DFT results

| formula | case | functional | remark | proportion of the band due to the named motion [%] |
|---|---|---|---|---|
| a-SiO2 with 4.1 surface OH sites per nm² | band of the antisymmetric deformation of CH3 bonded to C (mixed with the scissor of CH2 bonded to C and N; 4 modes per cell) at the reacting site after the step O-H* + O-Hf(NEtMe)3* → (O)2Hf(NEtMe)2* + HNEtMe (earlier: Hf(NEtMe)4 binds at O-H and loses NEtMe as HNEtMe), A_cell = 1.5 nm² | r2SCAN+rVV10 | one small patch, and a learned potential made the glass; the product may have lower forms | 68 |
| OH-covered monoclinic HfO2(-111) (2.3 terminal OH nm⁻², 2.3 bridging OH nm⁻²) | band of the bend of OH bonded to Hf (mixed with the torsion of OH bonded to Hf; 2 modes per cell) at the reacting site before the step Mo(CO)6 → Mo(CO)5* + CO, A_cell = 1.3 nm² | r2SCAN+rVV10 | less sure, as it couples to atoms that were held | 77 |
| β-Si3N4(0001) functionalized with NH2 at 6.0/nm² and NH at 6.0/nm² | band of the skeletal bend at Mo bonded to five C and N (mixed with the skeletal bend at C bonded to Mo and O; 2 modes per cell) at the reacting site after the step Mo(CO)6 → Mo(CO)5* + CO, A_cell = 1.5 nm² | r2SCAN+rVV10 | the product may have lower forms | 36 |
| bare Ru(0001) | band of the bend of CH bonded to two C and Ru (mixed with the bend of NH bonded to C and Ru; C-C stretch of CH bonded to two C and Ru; the 4th highest in wavenumber of 7 such; 3 modes per cell) at the reacting site after the step aniline → NHPh* + H* (aniline dissociates at a bond to H), 1.0 nm² cell | r2SCAN+rVV10 | the product may have lower forms | 62 |
| clean AlAs(110) | band of the bend of AsH bonded to Al and C (mixed with the skeletal bend at C bonded to As and three C; the lower in wavenumber of 2 such; one mode per cell) at the reacting site after the step AsH2C(CH3)3(g) → AsHC(CH3)3* + H* (at two bonded surface atoms (bare Al and bare As)), A_cell = 1.4 nm² | r2SCAN+rVV10 | the product may have lower forms | 64 |
| hydroxylated α-Al2O3(0001) surface with 15.3 bridging OH groups per nm² | band of the rock of CH3 bonded to N (mixed with the antisymmetric deformation of CH3 bonded to N; the highest in wavenumber of 3 such; one mode per cell) at the reacting site after the step O-H* + SiMe2(NMe2)2 → O-SiMe2(NMe2)* + HNMe2, A_cell = 1.4 nm² | r2SCAN+rVV10 | the product may have lower forms | 63 |
| clean, 2×1-reconstructed (001) face of silicon | band of the skeletal bend at C bonded to four Si (mixed with the C-Si stretch of SiH3 bonded to C; one mode per cell) at the reacting site after the step SiH4(g) → SiH3* + H* (at the two atoms of one dimer (bare Si and bare C)), A_cell = 2.4 nm² | r2SCAN+rVV10 | the structure has an imaginary mode, so may not be a minimum; the product may have lower forms | 32 |
| AlN(0001), with NH2 on three in four of the top Al atoms and NH3 on the rest | band of the Al-N stretch of NH2 bonded to Al (mixed with the motion of the slab's own bonds; the higher in wavenumber of 2 such; one mode per cell), 1.0 nm² cell | r2SCAN+rVV10 | the slab has an unscreened polarization field; less sure, as it couples to atoms that were held | 49 |
| H-covered Ge(001)-2×1, with its top layer of Si | band of the bend of SiH bonded to two Ge (mixed with the bend of H bonded to two Si; the lower in wavenumber of 2 such; one mode per cell) at the reacting site after the step H* + H* → H2(g) (with both atoms from the first of two neighbouring top atoms that aren't dimerised (SiH-H and SiH-H); each site atom also has an outer H), A_cell = 2.6 nm² | r2SCAN+rVV10 | the product may have lower forms | 55 |
| H-terminated Si0.5Ge0.5(100)-(2×1) (one H per dimer atom) | band of the skeletal bend at Mo bonded to Cl, two O and Si (mixed with the Mo-Cl stretch of Cl bonded to Mo; one mode per cell) at the reacting site after the step Si-H* + MoO2Cl2 → Si-MoO2Cl* + HCl, A_cell = 1.2 nm² | r2SCAN+rVV10 | one random arrangement of the alloy; the product may have lower forms | 65 |